At the optB88-vdW on rev-vdW-DF2 geometries level, an ordered monolayer of the thiol C7H8S (R-SH → RS* + H*, R = benzyl, H* on a surface anion) on (-111) face of bare monoclinic HfO<sub>2</sub> (4.58 × 10¹⁴ molecules/cm², 2 per cell) (remark: not checked against measurements; protons moved, so the layer isn't quite the equation's product) shows a ΔE<sub>rxn</sub> per molecule (vs uncoated surface + gas, negative if favourable) of -1.75 eV.
According to r²SCAN+rVV10 on rev-vdW-DF2 geometries, an ordered monolayer of the thiol C12H26S (R-SH → RS* + ½ H2, R = dodecyl) on bare Cu(111) substrate (5.21 × 10¹⁴ molecules/cm², 2 per cell) (remark: not checked against measurements; without the metal adatoms that real thiolates bind) has a ΔE<sub>rxn</sub> per molecule (vs uncoated surface + gas, negative if favourable) of -2.32 eV.
At the r²SCAN+rVV10 on rev-vdW-DF2 geometries level, an ordered monolayer of the carboxylic acid C12H24O3 (R-COOH → RCOO* + ½ H2, R = 11-hydroxyundecyl) on bare Ru(0001) substrate (4.54 × 10¹⁴ molecules/cm², 2 per cell) (remark: not checked against measurements) shows a ΔE<sub>rxn</sub> per molecule (vs uncoated surface + gas, negative if favourable) of -2.46 eV and a bare-substrate work function of 5.16 eV.
At the optB88-vdW on rev-vdW-DF2 geometries level, an ordered monolayer of the alkyne C6H10 (R-C≡CH → RCC* + ½ H2, R = butyl) on bare W(110) substrate (4.72 × 10¹⁴ molecules/cm², 1 per cell) (remark: not checked against measurements) shows a ΔE<sub>rxn</sub> per molecule (vs uncoated surface + gas, negative if favourable) of -3.84 eV.
According to r²SCAN+rVV10 on rev-vdW-DF2 geometries, an ordered monolayer of the amine C10H6F17N (R-NH2 → RNH2*, R = 1H,1H,2H,2H-perfluorodecyl) on bare Mo(110) substrate (3.58 × 10¹⁴ molecules/cm², 1 per cell) (remark: not checked against measurements) has a ΔE<sub>rxn</sub> per molecule (vs uncoated surface + gas, negative if favourable) of -2.02 eV and a bare-substrate work function of 4.76 eV.
At the rev-vdW-DF2 level, an ordered monolayer of the amine C10H6F17N (R-NH2 → RNH2*, R = 1H,1H,2H,2H-perfluorodecyl) on bare anatase TiO<sub>2</sub>(101) slab (3.45 × 10¹⁴ molecules/cm², 2 per cell) (remark: not checked against measurements) shows a ΔE<sub>rxn</sub> per molecule (vs uncoated surface + gas, negative if favourable) of -1.85 eV and an area-normalized reaction energy with respect to the uncoated substrate and the vapor (negative values favorable) of -6.4 eV/nm².